Ba₂TcH₇ (Cm) was studied in HSE, where its calculated lowest direct band-gap energy E_dir equals 2.847 eV. CaLaAuGa (F-43m) was studied in GGA-PBEsol (remark: without LO-TO splitting), where its highest-frequency Γ mode without LO–TO splitting equals 173 cm-1. MnRuNiAl (F-43m) (uniaxial [001] strain of +1.5%) was studied in SCAN+rVV10, where its net magnetic moment μ equals 1.01 μB per atom. Within HSE, HfTa₃Cr₈ (P-4m2) (remark: without LO-TO splitting) is found to have a highest-frequency Γ mode without LO–TO splitting of 407 cm-1. InGa₄AlNP₅ (Cm) was studied in r²SCAN, where its density equals 4.203 g/cm3, its nearest-neighbor distance averaged over all atoms equals 2.241 Å, its unit-cell parameter a equals 19.64 Å, its unit-cell parameter b equals 3.812 Å, its unit-cell parameter c equals 6.593 Å and its interaxial angle β in the conventional cell equals 109.3 deg. Al₅P₂Sb₃ (Imm2) was studied in r²SCAN, where its conduction-band effective mass equals 0.37 mₑ. Within r²SCAN, Be4TeSe3 (Amm2) is found to have a density of 4.289 g/cm3, a nearest-neighbor distance averaged over all atoms of 2.254 Å, a unit-cell parameter a of 3.757 Å, a unit-cell parameter b of 8.957 Å, a unit-cell parameter c of 9.216 Å and a mean bond length at the Se site for 4-fold coordination of 2.261 Å. Within GGA-PBEsol, NaCuHgGeSSe₃ (P1) (using the NaCuHgSnSSe₃ cell parameters) (remark: without LO-TO splitting) is found to have a highest-frequency Γ mode without LO–TO splitting of 319 cm-1.